Computed values

r²SCAN+rVV10 run on SrLaCuTe2Se (Cmcm) finished: La quadrupolar coupling constant C_Q (absolute value) = 16.1 MHz, highest La NQR frequency = 3.44 MHz, EFG tensor eigenvalue V_zz for Cu = -0.97 ×10²¹ V/m², EFG asymmetry (Cu) = 0.36, Cu quadrupolar coupling constant C_Q (absolute value) = 5.15 MHz, highest Cu NQR frequency = 2.63 MHz
r²SCAN + SOC run on SrPS4 (P-1) finished: bandgap (r2SCAN, SOC included) = 2.35 eV
r²SCAN run on ScCo2GeC (Cmcm) finished: formation energy = -0.39 eV atom⁻¹
r²SCAN run on Ni3Pt4Al (I4/mmm) finished: average volume per atom = 13.3 Å3/atom
r²SCAN+rVV10 run on Ba3Au4P2 (C2/m) finished: average volume per atom = 26.2 Å3/atom
r²SCAN run on YTaCo2Sb2 (Pmn21) finished: theoretical direct gap E_g^dir = 1.11 eV, theoretical SOC-corrected band gap = 1.02 eV
r²SCAN run on Y2MnNiGe4 (Amm2) finished: mean net atomic charge of Y from Bader analysis = 1.70 e, mean net atomic charge of Mn from Bader analysis = 0.16 e, mean net atomic charge of Ni from Bader analysis = -0.51 e, mean net atomic charge of Ge from Bader analysis = -0.76 e
r²SCAN+rVV10 run on Ba3Sr2Sb3 (P63/mcm) finished: in-plane (ab) electron effective mass = 0.51 m0, c-axis electron effective mass = 0.23 m0